Calculated properties

Within r²SCAN+U, Li₄Cr₃MoO₈ (No. 166) is found to have a formation enthalpy of -2.3 eV per atom.
La₃B₂N₄ (No. 71) was studied in r2SCAN, where its formation enthalpy equals -1.5 eV per atom.